DFT results

1. ScAu₅(010) slab [C2/m], 4.1 Å film: HSE06 (remark: doubtful: it includes the strain energy of another functional's geometry) surface formation energy 1.16 J m⁻²
2. Hg₃In₂GaTe₃I₃ [P31m]: rVV10 atomic volume 36.7 A^3/atom
3. BeCdSi2As4 [I-4]: HSE06 calculated largest gap near EF 1.826 eV, calculated energy separation between the highest filled and lowest empty states 1.826 eV
4. HgZn₄S₃Se₂(100) slab [Imm2], 3.9 Å film: HSE06 calculated bandgap 2.94 eV
5. LaGaSe₂ [C2]: r2SCAN a 6.006 Å, lattice constant b 6.002 Å, unit-cell parameter c 11.44 Å
6. ScRh2Si2 [I4/mmm]: BLYP DOS near EF (about ±0.2 eV) 0.449 states/eV per atom
7. NaAlPH [P63mc], neutral Cu interstitial, 72-atom cell: DD-r²SCANH maximum local spin moment 0.023 Bohr magnetons
8. CaSc₂Pt₃ [P4/mmm]: r²SCAN+SOC DOS near EF (about ±0.2 eV) 0.522 states/eV per atom
9. Zr₂AuC(100) slab [Cmcm], 6.5 Å film: HISS work function φ 3.45 eV
10. MgLa₂Pd₂ [P4/mbm], neutral La vacancy defect (Vac_La), 30-atom cell: PBEsol DOS near EF (about ±0.4 eV) 0.662 states/eV per atom
11. BaIr₂PdGa₄(11-20) slab [R-3m], 4.3 Å film: r2SCAN DOS near EF (about ±0.2 eV) 0.618 states/eV per atom
12. Ca2PdAu3In2 [P3m1], Na substituting for Ca (14-fold site), 1 in 8: HSE12s DOS near EF (about ±0.4 eV) 0.385 states/eV per atom